Simulation summary

1. amorphous HfO2 with 6.7 OH/nm², reaction [C8H17O3P]H* + HfCp(NMe2)3 → [C8H17O3P]Hf(C5H5)(NMe2)2* + HNMe2 (HfCp(NMe2)3 = (cyclopentadienyl)tris(dimethylamido)hafnium) at a full inhibitor layer of octylphosphonic acid (bound by OctPO3H2 + OH* → PC8H17O3* + H* + H2O; 5.0 per nm²), less one molecule per cell,, 1.19 nm² cell, gas at 10 Pa: transition-state theory on r2SCAN+rVV10 (remark: not checked against measurements; from a constrained structure, not a true saddle; one patch of a glass that a learned potential made; the final products' energy is unknown; the reference layer relaxed to a lower form; with estimated vibrations) log10 of the net turnover frequency in s⁻¹ at 150 °C, neglecting competing reactions -55.3, log10 of the net turnover frequency in s⁻¹ at 250 °C, neglecting competing reactions -46.1, log10 of the net turnover frequency in s⁻¹ at 350 °C, neglecting competing reactions -39.8
2. clean TiN(100), reaction Ru(cymene)(chd) → Ru(cymene)* + chd* (Ru(cymene)(chd) = (1,3-cyclohexadiene)(p-cymene)ruthenium) at a full inhibitor layer of butanethiol (bound by BuSH → C4H9S* + ½ H2; 5.6 per nm²), less one molecule per cell,, 1.78 nm² cell, gas at 10 Pa: transition-state theory on optB88-vdW//r2SCAN+rVV10 (remark: not checked against measurements; from a constrained structure, not a true saddle; the final products' energy is unknown; the reference layer relaxed to a lower form; with estimated vibrations) log10 of the net turnover frequency in s⁻¹ at 150 °C, neglecting competing reactions -96.1, log10 of the net turnover frequency in s⁻¹ at 250 °C, neglecting competing reactions -78.3, log10 of the net turnover frequency in s⁻¹ at 350 °C, neglecting competing reactions -66.1
3. amorphous SiO2 with 4.1 OH/nm², reaction O-[C10H23Si]* + MoO2Cl2 → O-MoOCl2(O[C10H23Si])* at a full inhibitor layer of (dimethylamino)dimethyl(octyl)silane (bound by SiMe2(nOct)(NMe2) + H* → SiC10H23* + C2H7N; 2.8 per nm²), 1.45 nm² cell, gas at 10 Pa: transition-state theory on r2SCAN+rVV10 (remark: not checked against measurements; an unconfirmed saddle; one patch of a glass that a learned potential made; the product can fall back, so it assumes a further step that takes 1 s; the slab has a lower form; with estimated vibrations) log10 of the net turnover frequency in s⁻¹ at 250 °C, neglecting competing reactions -14.7, log10 of the net turnover frequency in s⁻¹ at 400 °C, neglecting competing reactions -12.5, log10 of the net turnover frequency in s⁻¹ at 550 °C, neglecting competing reactions -12.6
4. O-precovered Ru(0001) (θ = 0.25 ML, hcp hollows, 2×2 structure), reaction Ru(EtCp)2 → C14H17Ru* + H* (by C-H scission, on the surface's metal atoms; Ru(EtCp)2 = bis(ethylcyclopentadienyl)ruthenium) at a full inhibitor layer of butanethiol (bound by BuSH → C4H9S* + ½ H2; 5.7 per nm²), less one molecule per cell,, 1.76 nm² cell, gas at 10 Pa: transition-state theory on rev-vdW-DF2//r2SCAN+rVV10 (remark: not checked against measurements; an unconfirmed saddle; assumes that the H is carried off; the reference layer relaxed to a lower form; with estimated vibrations) log10 of the net turnover frequency in s⁻¹ at 150 °C, neglecting competing reactions -15.7, log10 of the net turnover frequency in s⁻¹ at 250 °C, neglecting competing reactions -12.8, log10 of the net turnover frequency in s⁻¹ at 350 °C, neglecting competing reactions -10.8
5. W(110) (clean surface), reaction C5H14NSi* + H2 → SiMe3(NMe2) + H* at a full inhibitor layer of (dimethylamino)trimethylsilane (bound by SiMe3(NMe2) → SiC5H14N* + ½ H2; 2.0 per nm²), 1.48 nm² cell, gas at 10 Pa: transition-state theory on rev-vdW-DF2//r2SCAN+rVV10 (remark: r2SCAN+rVV10 missed its lab check on layers' densities and losses; the loss may only thin the layer; the saddle may be that of another motion) log10 of the net turnover frequency in s⁻¹ at 150 °C, neglecting competing reactions -3.8, log10 of the net turnover frequency in s⁻¹ at 250 °C, neglecting competing reactions -0.6, log10 of the net turnover frequency in s⁻¹ at 350 °C, neglecting competing reactions 0.9, log10 of the net turnover frequency in s⁻¹ at 450 °C, neglecting competing reactions 1.3
6. (2×1) oxygen-covered Mo(110) surface (½ ML in threefold sites), reaction MoO2Cl2 → MoO2Cl* + Cl* at a full inhibitor layer of aniline (bound by aniline → C6H6N* + ½ H2; 3.9 per nm²), less one molecule per cell,, 1.82 nm² cell, gas at 10 Pa: transition-state theory on optB88-vdW//r2SCAN+rVV10 (remark: not checked against measurements; a higher saddle may lie on the way; the inhibitors move aside, over an unknown barrier; the product can fall back, so it assumes a further step that takes 1 s; with estimated vibrations) log10 of the net turnover frequency in s⁻¹ at 250 °C, neglecting competing reactions -7.4, log10 of the net turnover frequency in s⁻¹ at 400 °C, neglecting competing reactions -6.5, log10 of the net turnover frequency in s⁻¹ at 550 °C, neglecting competing reactions -7.9
7. Cu(110) (clean surface), reaction Ru(tmm)(CO)3 → Ru(tmm)(CO)2* + CO* (Ru(tmm)(CO)3 = tricarbonyl(trimethylenemethane)ruthenium) at a full inhibitor layer of aniline (bound by aniline → C6H6N* + ½ H2; 3.7 per nm²), 1.08 nm² cell, gas at 10 Pa: transition-state theory on rev-vdW-DF2//r2SCAN+rVV10 (remark: not checked against measurements; from a constrained structure, not a true saddle; the product can fall back, so it assumes a further step that takes 1 s; with estimated vibrations) log10 of the net turnover frequency in s⁻¹ at 150 °C, neglecting competing reactions -15.1, log10 of the net turnover frequency in s⁻¹ at 250 °C, neglecting competing reactions -14.9, log10 of the net turnover frequency in s⁻¹ at 350 °C, neglecting competing reactions -14.7
8. amorphous Si3N4 film surface with NH2 and NH site densities of 4.3 and 4.3 nm⁻², respectively, reaction [C6H5O]* + Ru(EtCp)2 → EtCp* + [C6H5O]Ru(EtCp) (Ru(EtCp)2 = bis(ethylcyclopentadienyl)ruthenium) at a full inhibitor layer of phenol (bound by phenol → C6H5O* + H*; 1.7 per nm²), 1.16 nm² cell, gas at 10 Pa: transition-state theory on rev-vdW-DF2//r2SCAN+rVV10 (remark: not checked against measurements; from a constrained structure, not a true saddle; its edge-sharing tetrahedra may be unusually reactive; one patch of a glass that a learned potential made; the final products' energy is unknown; the slab has a lower form; with estimated vibrations) log10 of the net turnover frequency in s⁻¹ at 150 °C, neglecting competing reactions -55.3, log10 of the net turnover frequency in s⁻¹ at 250 °C, neglecting competing reactions -45.0, log10 of the net turnover frequency in s⁻¹ at 350 °C, neglecting competing reactions -38.0
9. amorphous Al2O3 with 7.2 OH per nm², reaction WOCl4 → WOCl3* + Cl* at a full inhibitor layer of aniline (bound by aniline + OH* → C6H6N* + H2O; 4.5 per nm²), less one molecule per cell,, 1.11 nm² cell, gas at 10 Pa: transition-state theory on optB88-vdW//r2SCAN+rVV10 (remark: not checked against measurements; from a constrained structure, not a true saddle; one patch of a glass that a learned potential made; the product can fall back, so it assumes a further step that takes 1 s; the slab has a lower form; with estimated vibrations) log10 of the net turnover frequency in s⁻¹ at 250 °C, neglecting competing reactions -24.7, log10 of the net turnover frequency in s⁻¹ at 400 °C, neglecting competing reactions -22.5, log10 of the net turnover frequency in s⁻¹ at 550 °C, neglecting competing reactions -21.1